compound & system & method & remark & calculated E_gap (thin slab, incl. surface states, before reaction) [eV] & highest occupied orbital energy E_HOMO of the unreacted slab (vacuum level at zero) [eV] & energy of the slab's lowest unoccupied state relative to the vacuum level before reaction [eV] & calculated electronic gap of the thin slab model with its surface states in the TS structure [eV] & calculated post-reaction bandgap of the thin slab with surface states included and any volatile product desorbed [eV] & ε_HOMO of the product slab relative to the vacuum level after removal of any volatile product [eV] \\
\hline
OH-terminated amorphous SiO₂ (4.1 OH nm⁻²) & reaction O-H* + O-SnMe(NMe2)2* → (O)2SnMe(NMe2)* + HNMe2 (later ligand exchange; following O-H* + SnMe(NMe2)3 → O-SnMe(NMe2)2* + HNMe2; the grafted Sn is bonded to one O of the surface), computational cell spanning 1.45 nm^2 & HSE06-D3(BJ)//r2SCAN+rVV10 & one patch of a glass that a learned potential made & 4.75 & -5.83 & -1.09 & 4.96 & 4.63 & -6.11 \\